DFT results

At the MACE-MPA-0 (machine-learned potential) level, Mg₂Ga₂O₅ [P6₃/mmc, No. 194] shows an incompressibility of 149 GPa.